Ga1.5Al0.5O3 (C2/m), random alloy / r²SCAN / mean nearest-neighbor Ga–O bond distance: 1.93 Å / mean nearest-neighbor Al–O bond distance: 1.87 Å